First-principles data

formula	space group	measured	theory	result
rhombohedral OsLa5S3Cl	R3m	-	r²SCAN	net magnetic moment μ 0.00 μ_B/atom
orthorhombic Sr2SiO4 (strontium orthosilicate)	Pnma	density = 4.5 g/cm³ (orthorhombic, 298 K)	r²SCAN	volumetric mass density 3.96 g/cm3; E_coh 6.05 eV/atom